[HSE06] Cu2CoGeSe4 (space group I-42m): net moment = 0.00 μB/atom
[HSE06] Co4Rh (space group I4/m): net moment = 1.76 μB/atom
[TM] FeGa2Te4 (space group P-42m) (remark: not the ground state): net moment = 0.57 μB/atom
[r²SCAN+rVV10] CoCu8 (space group I4/mmm): net moment = 0.20 μB/atom
[PBEsol] Co2GaSc3 (space group P4/mmm), -3.6% axial strain along [001] at fixed cross-section: net moment = 0.11 μB/atom
[PBEsol+U] FGdSe (space group P4/nmm), using the GdSF cell parameters: net moment = 2.33 μB/atom
[r²SCAN+SOC] Br6HOs (space group C2/m), 2 GPa: net moment = 0.00 μB/atom
[AM05] Al6FeGa2 (space group P-62m): net moment = 0.04 μB/atom
[SOGGA] MnNi2Al3 (space group P4/mmm): net moment = 0.34 μB/atom
[mBEEF] Ge2Mo3Sn (space group P3m1): net moment = 0.35 μB/atom
[WC] Sr2MnSnO6 (space group I4/m), -2.4% biaxial strain in the (001) plane: net moment = 0.30 μB/atom
[PBEsol+SOC] PbFCl-type gadolinium oxide chloride: net moment = 2.32 μB/atom
[vdW-DF] CsCl-type MnZn, using the TaMn cell parameters: net moment = 1.60 μB/atom
[r²SCAN-L] MnSnZn (space group P4/nmm) (remark: not the ground state): net moment = 1.07 μB/atom
[HSE06+D3(BJ)] Cl2O2ScV (space group Pmm2): net moment = 0.33 μB/atom
[PBEsol] AgInMnS3 (space group P1), biaxial ε∥ = +1%, (001) plane: net moment = 0.00 μB/atom
[optPBE-vdW] MnNiRhSc (space group Pmmm): net moment = 1.11 μB/atom
[r2SCAN] AuCoPd2 (space group P4/mmm): net moment = 0.66 μB/atom
[AK13] Cs2CuF6K (space group Fm-3m), biaxial ε∥ = -2.4%, (111) plane: net moment = 0.20 μB/atom
[PBEsol+U+SOC] nickel thiogallate (NiGa2S4) (space group C2/m): net moment = 0.00 μB/atom
[r²SCAN+rVV10] ilmenite-type cobalt titanium trioxide: net moment = 0.60 μB/atom
[PBEsol] TaVIr2O8 (space group Immm), -1% biaxial strain in the (001) plane: net moment = 0.07 μB/atom
[PBEsol+SOC] FeOSe2Y (space group C2/m): net moment = 0.25 μB/atom
[r²SCAN+SOC] Ag3O4U (space group I4/mmm): net moment = 0.12 μB/atom